pyrite-type tin dioxide, tungsten-on-tin substitution (W_Sn), 1 out of 8
functional: DFT-PBEsol
remark: doubtful: the moment doesn't fit the electron count, so bands are partly filled on this k-mesh
net μ_spin per cell: 1.5 μB
largest local magnetic moment (spin contribution): 0.932 μB

Sc3S2 (R-3c)
functional: DFT-r2SCAN
N(E) within ~0.2 eV of E_F: 0.719 states/eV per atom

NiCo2Ir, (11-20) slab, ≈8-Å-thick layer
functional: HISS
remark: doubtful: the run may have ended in a false, metastable or unconverged electronic or spin state
N(E) within ~0.2 eV of E_F: 0.155 states/eV per atom
spin polarisation in the vicinity of the Fermi level: 22.42 %
largest local magnetic moment (spin contribution): 2.292 μB

Hg4BeTe5, (010) slab, film thickness ~9 Å, plane indexed on the ordered lattice, Se replacing the outermost Te atoms
functional: WC
CBM depth below vacuum: 4.50 eV

Ta2Nb2W7Mo (P3m1), Ti substituting for Nb (14-fold site), 1 in 6
functional: r2SCAN+SOC
remark: doubtful
N(E) within ~0.4 eV of E_F: 0.506 states/eV per atom

Hg2SiGeS2 (Pc)
functional: DFT-PBEsol
average bond length from Ge to its 3 closest atoms: 2.479 Å
average bond length from Si to its 3 closest atoms: 2.319 Å

Ga16P2GeAs11Sb2 (P1)
functional: DFT-r2SCAN
unit cell dimension a: 7.993 Å
lattice constant b: 8.073 Å
c: 13.41 Å

Cd2SeTe (I-42d)
functional: SevenNet-l3i5 (machine-learned potential)
C44: 18.15 GPa
VRH Poisson's ratio: 0.349
polycrystalline P-wave velocity: 3.147 km s⁻¹
v_t (polycrystal): 1.515 km s⁻¹
Θ_D (elastic): 158.1 K

Cu4NaSe2S2 (P3m1)
functional: SCAN
remark: doubtful: it includes the strain energy of another functional's geometry
NaCu4S4–NaCu4Se4 mixing energy (P-3m1 endmembers as reference): 10.22 meV atom⁻¹

Ca2MnSbO6 (C2/m)
functional: HISS
remark: not the ground state
computed largest eigenvalue gap in the neighborhood of the Fermi level: 3.483 eV
computed ε(lowest unoccupied) − ε(highest occupied): 3.483 eV
largest local magnetic moment (spin contribution): 3.510 μB

Zr2GaSe4 (P2/m)
functional: BLYP
computed VBM–CBM gap: 0.00 eV

CuMg5, (10-10) slab, ~9 Å slab cut parallel to {11-20} of the hexagonal parent structure, with Ag occupying the outermost Mg sites
functional: DFT-PBEsol
nearest-neighbor distance averaged over all atoms: 2.650 Å
distance between the outermost atomic planes: 7.073 Å
distance from a substituted site to the nearest host atom in the film: 2.618 Å

Cd2Hg4Se3Te3 (Cm), neutral Se-on-Te antisite (next to 1 Cd and 3 Hg), 36-atom cell, from the pure elements
functional: r2SCAN+D3(BJ)
remark: doubtful: it includes the strain energy of another functional's geometry
formation enthalpy: -0.14 eV

SrAsH (R3m), neutral arsenic vacancy (V_As), 36-atom simulation cell, with respect to the elemental phases
functional: DFT-PBEsol
remark: doubtful
formation enthalpy: 1.82 eV

Ir8Nb3Ta (P1)
functional: PET-OMat-S (machine-learned potential)
formation energy from the elements: -0.54 eV atom⁻¹

Sn4Au5Cu, (110) slab, thickness ≈ 12 Å, Si substituted for the outermost Sn
functional: DFT-PBEsol
N(E) within ~0.2 eV of E_F: 0.430 states/eV per atom

InPd2Y2, (100) slab, thickness ≈ 8 Å, Cu substituted for the outermost Pd
functional: DFT-HSE06
computed VBM–CBM gap: 0.00 eV

Ti2La4N4Te3S (Amm2)
functional: DFT-PBEsol
formation energy from the elements: -1.68 eV atom⁻¹

U2W (I4/mmm)
functional: PBEsol+D3(BJ)
N(E) within ~0.2 eV of E_F: 2.133 states/eV per atom
average v_F: 2.388 10⁵ m/s

GaV2C (P63/mmc), (10-10) slab, 10.0 Å thick layer
functional: DFT-PBEsol
electron work function: 4.00 eV

MoWS2Te2 (P-6m2), Bi substituting for Mo, 1 in 4
functional: DFT-r2SCAN
remark: doubtful: it includes the strain energy of another functional's geometry
substitution energy: 4.09 eV

palmierite-type Nb2Ba3O8 (R-3m)
functional: HISS
computed largest eigenvalue gap in the neighborhood of the Fermi level: 6.965 eV
computed ε(lowest unoccupied) − ε(highest occupied): 6.965 eV

magnesium selenate (I-4)
functional: DFT-r2SCAN
cell volume per atom: 18.5 Å³ per atom

TiZrN2 (I41/amd), (001) slab, 8.8 Å thick layer
functional: DFT-PBEsol
N(E) within ~0.2 eV of E_F: 0.506 states/eV per atom

Ir2MgO6 (P42/mnm)
functional: vdW-DF3-opt1
N(E) within ~0.4 eV of E_F: 0.511 states/eV per atom

ZnMgO2 (P4/nmm)
functional: SevenNet-0 (machine-learned potential)
cell volume per atom: 9.9 Å³ per atom

Rb4CdP2 (R-3m), Si substituting for P, 1 in 8
functional: DFT-r2SCAN
net μ_spin per cell: 1 μB
largest local magnetic moment (spin contribution): 0.202 μB

AgNCO (P21/m), bismuth-on-carbon substitution (Bi_C), 1 out of 8
functional: r2SCAN+rVV10
unit cell dimension a: 3.615 Å
lattice constant b: 5.991 Å
c: 5.566 Å
mean dopant–neighbour distance over the 2 closest atoms: 2.048 Å
relative change in mean atomic volume: 7.555 %

GaAl3Ge2O10 (Cm)
functional: MACE-MPA-0+D3(BJ) (machine-learned potential)
cell volume per atom: 10.2 Å³ per atom

MoTa2Si2C5 (P3m1), neutral carbon on the molybdenum site (C_Mo), supercell size: 40 atoms
functional: MGGAC
N(E) within ~0.4 eV of E_F: 0.344 states/eV per atom

GaIn5P3As3 (Pm), magnesium-on-indium substitution (Mg_In) (site 2 of 5), 1 out of 10
functional: DFT-HSE06
remark: doubtful: it includes the strain energy of another functional's geometry
substitution energy: 0.35 eV

Y5La3Ge3Se5 (Cm)
functional: DFT-r2SCAN
N(E) within ~0.4 eV of E_F: 0.275 states/eV per atom